{"compound": "(100)-oriented La₃Co₂Al₃ surface", "space_group": "C2/m", "system": "top layer LaAl, then Al", "method": "r2SCAN meta-GGA", "work function φ [eV]": 3.03}
{"compound": "AgPdRhO4", "space_group": "Imma", "system": "(011) surface, ending in half a plane of Pd over Ag, from the bulk band edges", "method": "r2SCAN meta-GGA", "E_vac − E_CBM [eV]": 4.34}
{"compound": "potassium tetrafluoroberyllate (K₂BeF₄)", "space_group": "Pnma", "system": "(100) face, top layer K (out of KF), then F (out of KF), K, 3 F, Be, Be, 3 F, K, KF, KF and K, from the bulk band edges", "method": "r2SCAN meta-GGA", "E_vac − E_CBM [eV]": -1.01}
{"compound": "(110)-oriented BiIrSe surface", "space_group": "P2₁3", "system": "top layer a half-occupied layer of Se, then Ir", "method": "r2SCAN meta-GGA", "specific surface energy [J/m^2]": 1.17}